Simulation summary

crystal  symmetry  system  method  remark  result
iridium  Fm-3m  C(i) defect, C at the most stable site, with 6 Ir neighbors, diamond reference  r²SCAN  this method missed its lab check on heats of solution  E_sol (no ZPE) 2.76 eV
NiRhAs  P4/nmm  r²SCAN geometry  r²SCAN+SOC  -  resistivity–mean free path product for transport along a, constant-λ approximation 26.6 ×10⁻¹⁶ Ω m²; product of bulk resistivity and electron mean free path for current along c, with constant mean free path 37.7 ×10⁻¹⁶ Ω m²; ρ×λ figure of merit (constant mean free path, from the isotropic average of the conductivity tensor) 29.5 ×10⁻¹⁶ Ω m²
decomposition SiH4* → SiH3* + H* over MnP-structured RhSi (011), Si termination, axes b < a < c  -  -  r²SCAN+rVV10//rev-vdW-DF2  the same calculation in rev-vdW-DF2 missed its lab check  activation energy from the adsorbed reactant 0.12 eV; transition-state energy relative to the gas-phase reactant -0.38 eV
gaseous Ru(C4H6)(CO)  -  name: (butadiene)(carbonyl)ruthenium  ωB97M-V//ωB97X-D3(BJ)  -  E(cation, optimized) − E(cation, neutral geometry) -0.69 eV; energy change of the anion on relaxation from the neutral geometry -0.25 eV
one NH3 molecule on free-standing monolayer h-BN with a triangular nine-atom hole (six B and three N) whose 9 rim atoms each carry one H  -  -  rev-vdW-DF2 on r²SCAN+rVV10 geometries  r2SCAN+rVV10 missed its lab check on the few such cases measured; partly strain, at r2SCAN+rVV10's lattice constant; only a gas that has settled in a well meets a barrier  permeation transition-state energy relative to the gas phase -0.186 eV
GeCl4 adsorption complex on OH-covered amorphous Al2O3, with 7.2 OH groups/nm²  -  molecularly adsorbed at 0.90 per nm²  r²SCAN+rVV10  not checked against measurements; one small patch, and a learned potential made the glass; the surface is metastable, as it has a lower form; a bond of the surface opens  adsorption energy (negative if bound) -0.92 eV
beta-ZrF4 (100)  -  reaction Zr(OiPr)2* + 2 F* → Zr vacancy + ZrF2(OiPr)2(g) at a top Zr atom (originally bonded to 6 F), 1.54 nm^2 surface supercell  r²SCAN+rVV10  not checked against measurements; a state may be metastable  energy required for desorption of the etch product 4.26 eV
monoclinic (P21/c) HfO2 with Sc on 6.25% of the cation sites and compensating vacancies on 1.56% of the O sites  -  clamped to the polar phase's (001) plane at -1% biaxial strain, in its own lowest orientation, one quasi-random Hf30Sc2O63 cell  DFT-LDA  not checked against measurements  shortest axis of the pseudocubic unit cell 4.927 Å; intermediate pseudocubic lattice constant 5.123 Å; longest pseudocubic lattice constant 5.255 Å
α-quartz silica  -  Hf(Si)-O(i) complex, charge state -2, C1 symmetry  RPBE at r²SCAN's lattice  -  d(O–Si) at the defect 1.700 Å
non-crystalline Al3Li  -  melted and then quenched  r²SCAN on PBEsol geometries  a learned potential made the glass  rough Al-derived fraction of the atom-projected DOS at the Fermi level 84 %; rough Li-derived fraction of the atom-projected DOS at the Fermi level 16 %
reaction of adsorbed PtF6 with adsorbed SiI3 to give adsorbed PtF5 and SiFI3 on silicon-terminated PtSi(011) (lattice constants b < a < c)  -  -  r²SCAN+rVV10//rev-vdW-DF2  this method puts whole depositions too far uphill; a pose with a barely broken bond is lower  reaction energy for separately adsorbed reactants and products -0.89 eV
clean AlN(10-10) surface  -  surface N atom (bonded to 3 Al, and to B of the adsorbate; level with the adsorbate-free surface's top heavy atom) beside reacted BCl3 (split into BCl2 (on Al and N) and Cl (on Al)), surface concentration Γ = 1.08 nm⁻²  r²SCAN+rVV10  other products may be lower  d_min(N–Al) 1.92 Å; max. N-Al bond distance 1.96 Å; substrate–adsorbate bond distance d(N–B) 1.38 Å